Calculated properties

a Ge monovacancy near the interface between GeO2 and Ge(001) (0.9 Å into the Ge from interface 1, at a site bonded to 2 Ge + 2 O) was studied in HISS (remark: one site in one model; one charge is only metastable; includes a wider rearrangement of the stack; not converged with the cell's size; the same calculation in HSE06 missed its lab check), where its E(-2/-3) − EV, with EV of Ge equals 1.19 eV.
Within DFT-r2SCAN, dissolved Ga in W2C (P-31m) (rich limits set by the pure elements or spontaneous vacancies, ignoring other compounds) (remark: this method missed its lab check) is found to have a Q (V_W mechanism, equilibrium, W-rich, from the most stable site) of 3.86 eV and an equilibrium Ea for W-vacancy-assisted diffusion from the ground-state site, C-rich of 3.82 eV.
Hf diffusion via vacancies in trimolybdenum silicide (Mo3Si) (No. 223) (at a Mo lattice site with a paired Mo vacancy, rich limits bounded by the pure elements or by spontaneously forming vacancies, no competing compounds included) was studied in RPBE on r2SCAN geometries (remark: the same calculation in r2SCAN missed its lab check; diffusion in real samples may be far faster), where its Q with thermal equilibrium vacancies (Mo-rich limit) equals 4.89 eV and its Q with thermal equilibrium vacancies (Si-rich limit) equals 4.48 eV.
Within DFT-HSE06, V_Al near the SiO2/Al0.25Ga0.75N interface on the polar faces of Al0.25Ga0.75N (3.9 Å into the Al0.25Ga0.75N from interface 2, the N face, (000-1), of Al0.25Ga0.75N against SiO2, at a site bonded to 4 N, Fermi level at the VBM of Al0.25Ga0.75N, against fcc Al) (remark: one site in one model; a hybrid's energy for a metal is a doubtful reference; not checked against measurements) is found to have a defect formation energy in charge state 0 of 9.55 eV and a defect formation energy in charge state -1 of 11.27 eV.
An In atom (bonded to 5 O; 2.59 Å from the defect) at interstitial H (charge -1; as a hydroxyl; nearest metals Ga at 2.4 Å, Ga at 2.5 Å, In at 2.6 Å, Ga at 3.0 Å and Ga at 3.1 Å) in amorphous In-Ga-O with In:Ga = 1:5 was studied in HSE06 on r2SCAN geometries (remark: such values missed their lab check, which had only other elements; a learned potential made the glass; metals trap two of the electrons, and in HSE06 such forms are almost never as stable as charge +1), where its nuclear quadrupole interaction constant C_Q(¹¹⁵In) equals -255 MHz.
the product complex of the gas-phase ligand metathesis InF3 + Al(N(CH3)2)3 → In(N(CH3)2)F2 + Al(N(CH3)2)2F (multiplicity = 1) was studied in PBE0-D3(BJ)//ωB97X-D3(BJ) (remark: not checked against measurements), where its ΔH(298 K) relative to separated reactants equals -323.3 kJ/mol.
Within DFT-r2SCAN, an In atom (bonded to 5 O at 2.07 to 2.18 Å) in amorphous In-Ga-Zn oxide (In:Ga:Zn = 10:1:1) (defect-free, quenched sample 6) (remark: such values missed their lab check, which had only other elements; a learned potential made the glass) is found to have a nuclear quadrupole interaction constant C_Q(¹¹⁵In) of -129 MHz and an asymmetry parameter of the nuclear quadrupole interaction of 0.39.
a single Ni atom adsorbed on clean GaAs(110) was studied in r2SCAN+rVV10 (remark: this method missed its lab check on metal adatoms; one such structure, met by chance), where its adsorption energy referenced to the free atom, for the incorporated or reconstructed state equals -3.718 eV.
NaCl-type ZnO with Ca substituting 41.7% of the cations (zero pressure, one Zn28Ca20O48 SQS) was studied in HSE06 on r2SCAN+rVV10 geometries (remark: the same calculation in r2SCAN+rVV10 missed its lab check), where its ΔE relative to wurtzite equals 54.8 meV per formula unit.
the activated complex in the gas-phase protolytic reaction between In(CH3)2(OH) and H2O that yields In(CH3)(OH)2 and CH4 (singlet pathway) was studied in ωB97X-D3(BJ), where its modulus of the imaginary frequency ω‡ equals 1428 1/cm and its Hirshfeld charge of the first reactant fragment equals 0.09 e.
Within rev-vdW-DF2, the reaction Ir(EtCp)(CO)2* → Ir(EtCp)(CO)* + CO* on Ir(111) precovered with 5.6 CO per nm² (1.61 nm² cell) (remark: this method missed its lab check on clean surfaces' barriers) is found to have a forward barrier Ea,fwd, referenced to the adsorbed reactant of 0.04 eV.
The Pt interstitial (Pt_i) in vanadium(III) nitride (VN) (No. 187) was studied in optB86b-vdW on r2SCAN geometries (remark: not checked against measurements; it pushes an atom of V off its site), where its solution energy of Pt relative to bulk Pt equals 13.67 eV.